Within PBEsol ΔSCF on r2SCAN+rVV10 geometries, a surface Zr atom (bonded to 6 O, and to F of the adsorbate; 1.1 Å below the adsorbate-free surface's top heavy atom; one of 3 alike) beside intact adsorbed WF6 on bare monoclinic ZrO2(-111) (coverage 0.75 per nm²) (remark: its lab check passed, but had no case like this; at best metastable, as a reacted form is lower; less sure for a transition metal in a compound) is found to have a Zr 3d5/2 chemical shift referenced to the substrate's own Zr 3d5/2 line of 0.20 eV.